First-principles data

Calculations on ordered Zn0.25Cd0.75Te (space group P-43m) (-2.4% uniaxial strain along [110]) with DFT (PBE) yield a lowest zone-center optical phonon frequency (negative if imaginary) of -60.83 cm-1.
Calculations on LiTi3S6 (space group P-3m1) with PBE+D3(BJ) yield a lowest zone-center optical phonon frequency (negative if imaginary) of 39.05 cm-1.
Calculations on Al2AsSb (space group R3m) (+1.5% biaxial strain in the (0001) plane) with PBE+D3(BJ) yield a lowest zone-center optical phonon frequency (negative if imaginary) of 59.44 cm-1.
Calculations on Lu2ScAlO6 (space group R-3) with SevenNet-l3i5 (machine-learned potential) yield a lowest zone-center optical phonon frequency (negative if imaginary) of 105.6 cm-1.
With Tersoff (force field), we obtain for Si (space group Ia-3) a lowest zone-center optical phonon frequency (negative if imaginary) of 178.4 cm-1.
With DFT (PBEsol), we obtain for ordered In0.5Ga0.5P (space group P3m1) (-1.6% biaxial strain in the (0001) plane) (remark: doubtful: the pseudopotential, basis or grid may have caused an error) a lowest zone-center optical phonon frequency (negative if imaginary) of 55.83 cm-1.
With PBE+D3, we obtain for ordered In0.5Ga0.5Sb (space group P3m1) (+2% uniaxial strain along [11-20], other dimensions held) a lowest zone-center optical phonon frequency (negative if imaginary) of 59.97 cm-1.
Calculations on AgSbTeSe (space group R3m) with PET-OMAD-S (machine-learned potential) yield a lowest zone-center optical phonon frequency (negative if imaginary) of 75.12 cm-1.
Calculations on ordered TiSi0.5Ge0.5O4 (space group Imm2) with SevenNet-0+D3(BJ) (machine-learned potential) yield a lowest zone-center optical phonon frequency (negative if imaginary) of 119.7 cm-1.
With PET-OMAD-S (machine-learned potential), we obtain for YIn2AlN4 (space group P2/m) a lowest zone-center optical phonon frequency (negative if imaginary) of -110.8 cm-1.
Calculations on ordered Ga0.75Al0.25N (space group P3m1) (+2% uniaxial strain along [0001], other dimensions held) with DFT (PBE) yield a lowest zone-center optical phonon frequency (negative if imaginary) of 107.9 cm-1, an average high-frequency dielectric constant of 5.660 and an orientationally averaged refractive index in the long-wavelength limit of 2.379.
Calculations on hcp Ru (space group P63/mmc) (-1.6% biaxial strain in the (10-10) plane) with PW91 yield a lowest zone-center optical phonon frequency (negative if imaginary) of 200.9 cm-1.
Calculations on In3P2Sb (space group Imm2) with PBE+D3(BJ) yield a lowest zone-center optical phonon frequency (negative if imaginary) of 44.05 cm-1.
Calculations on MgBe2N2 (space group P-3m1) with DFT (LDA) yield a lowest zone-center optical phonon frequency (negative if imaginary) of 334.2 cm-1, an average high-frequency dielectric constant of 4.595, an orientationally averaged refractive index in the long-wavelength limit of 2.144 and a birefringence Δn (ne − no) of 0.074.
With PBE+D3(BJ), we obtain for TiS2 (space group P-3m1) a lowest zone-center optical phonon frequency (negative if imaginary) of 169.4 cm-1.
Calculations on CuGaW2O8 (space group P2) with PET-OMat-S (machine-learned potential) yield a lowest zone-center optical phonon frequency (negative if imaginary) of 108.4 cm-1.